First-principles data

With PBEsol on r2SCAN geometries, we obtain for Ta impurity in orthorhombic dinickel silicide [Pnma] (rich limits set by the pure elements or spontaneous vacancies, ignoring other compounds) (remark: the same calculation in r2SCAN missed its lab check) an activation energy for Ni-vacancy-mediated diffusion at equilibrium under Ni-rich conditions, referenced to the most stable site of 4.09 eV and a Q (V_Ni mechanism, equilibrium, Si-rich, from the most stable site) of 1.79 eV.